First-principles data

## amorphous ZrF4 model, reaction Zr(C2H5)2* + F* + C2H6(g) → Zr(C2H5)3* + HF(g) at a top Zr atom (originally bonded to 6 F), 1.39 nm² supercell
RPBE//r²SCAN+rVV10 results
remark: not checked against measurements; one site of one small amorphous model
ΔE_uptake of the ligand: 3.44 eV